Computed values

Task: estimate the r2SCAN+rVV10 result for the reaction Nb-O + HCl → Nb-Cl + H-O of one molecule with one Nb-O bond in amorphous phase of Nb2O5 (at one 2.09 Å bond picked for a low transition state, with the attacked Nb bonded to 5 O, and the leaving O to 2 Nb at an angle of 127° to the bond, in the product) (remark: a learned potential made the glass; other bonds change too; the molecule falls apart with no barrier; the attacked bond doesn't fully break).
Answer: QTAIM charge of the attacked Nb center 2.81 e, net Bader charge on the departing O -1.25 e, QTAIM charge of the molecule's Cl atom -0.66 e and atoms-in-molecules (AIM) net charge of the transferred hydrogen 0.64 e